{"compound": "magnesium germanium nitride (MgGeN2)", "space_group": "No. 156", "system": "+3% axial strain in the [0001] direction", "method": "r2SCAN", "remark": "without LO-TO splitting", "top zone-centre optical mode [cm-1]": 818}
{"compound": "ordered Ga0.5Al0.5N", "space_group": "No. 156", "system": "(0001) plane strained biaxially by -2.4%, remaining dimensions unchanged", "method": "PET-OMAD-S (machine-learned potential)", "remark": "without LO-TO splitting", "top zone-centre optical mode [cm-1]": 728}
{"compound": "ordered Ba0.5Sr0.5Hf0.5Ti0.5O3", "space_group": "No. 47", "method": "SevenNet-0 (machine-learned potential)", "remark": "without LO-TO splitting", "top zone-centre optical mode [cm-1]": 758}
{"compound": "ordered AlSe0.75S0.25", "space_group": "No. 156", "system": "biaxially strained by +1.5% in the (0001) plane", "method": "PBE+D3(BJ)", "remark": "without LO-TO splitting", "top zone-centre optical mode [cm-1]": 463}
{"compound": "CdHgSSe", "space_group": "P3m1", "system": "+1% biaxial strain in the (0001) plane", "method": "LDA", "remark": "without LO-TO splitting", "top zone-centre optical mode [cm-1]": 255}
{"compound": "Ga2BAs3", "space_group": "No. 156", "system": "biaxially strained by +1% in the (0001) plane", "method": "MACE-MPA-0 (machine-learned potential)", "remark": "without LO-TO splitting", "top zone-centre optical mode [cm-1]": 424}
{"compound": "Cs2GeI6", "space_group": "No. 225", "system": "-3.6% axial strain in the [110] direction", "method": "SevenNet-0 (machine-learned potential)", "remark": "without LO-TO splitting", "top zone-centre optical mode [cm-1]": 132}
{"compound": "LuSiGeTaO8", "space_group": "No. 119", "method": "SevenNet-0 (machine-learned potential)", "remark": "without LO-TO splitting", "top zone-centre optical mode [cm-1]": 885}
{"compound": "RuSi2", "space_group": "Fm-3m", "system": "on the lattice of CoSi2", "method": "PET-OMat-S (machine-learned potential)", "remark": "without LO-TO splitting", "top zone-centre optical mode [cm-1]": 396}
{"compound": "zinc-blende aluminum monophosphide", "space_group": "No. 216", "system": "biaxially strained by +0.8% in the (001) plane", "method": "GFN1-xTB (tight binding)", "remark": "without LO-TO splitting", "top zone-centre optical mode [cm-1]": 364, "experiment": "unstrained AlP (F-43m): zone-centre TO phonon 13.2 THz"}
{"compound": "HgZn2PBi", "space_group": "No. 99", "method": "LDA", "remark": "without LO-TO splitting", "top zone-centre optical mode [cm-1]": 274}
{"compound": "B4N3P", "space_group": "Imm2", "method": "PBE+D3(BJ)", "remark": "without LO-TO splitting", "top zone-centre optical mode [cm-1]": 1531}